DFT results

At the r²SCAN+rVV10 level, wurtzite AlN with Be on 6.25% of the cation sites and compensating vacancies on 2.08% of the N sites (stress-free, one quasi-random Al45Be3N47 cell) shows a stiffened longitudinal acoustic velocity along c of 10.98 km/s.

According to PBEsol, wurtzite GaN in which Be replaces 8.33% of the cations and O replaces 8.33% of the anions (fully relaxed Ga44Be4N44O4 supercell, one special quasi-random structure) (remark: not checked against measurements) has a stiffened longitudinal acoustic velocity along c of 8.00 km/s.

According to LDA, wurtzite Al0.67Sc0.33N with 12.5% In on the cation sublattice (fully relaxed Al26Sc16In6N48 supercell, one special quasi-random structure) has a stiffened longitudinal acoustic velocity along c of 7.79 km/s.

According to r²SCAN, wurtzite ZnO with 4.17% Sr on the cation sublattice (fully relaxed Zn46Sr2O48 supercell, one special quasi-random structure) (remark: not checked against measurements) has a stiffened longitudinal acoustic velocity along c of 6.29 km/s.

According to PBEsol, wurtzite Al0.75Sc0.25N with 2.08% La on the cation sublattice (fully relaxed Al35Sc12LaN48 supercell, one special quasi-random structure) has a stiffened longitudinal acoustic velocity along c of 8.84 km/s.

According to PBEsol, wurtzite GaN with 8.33% Lu on the cation sublattice ((0001) film, -1% biaxial strain, one Ga44Lu4N48 SQS) (remark: not checked against measurements) has a stiffened longitudinal acoustic velocity along c of 7.26 km/s.

According to HSE06, wurtzite GaN with Mg on 33.3% of the cation sites and Ta on 16.7% of the cation sites (stress-free, one quasi-random Ga24Mg16Ta8N48 cell) (remark: not checked against measurements) has a stiffened longitudinal acoustic velocity along c of 6.18 km/s.

At the LDA level, wurtzite AlN with a Sc cation site fraction of 25% and every dopant column along c fully occupied (Al36Sc12N48 supercell, zero stress) shows a stiffened longitudinal acoustic velocity along c of 9.29 km/s.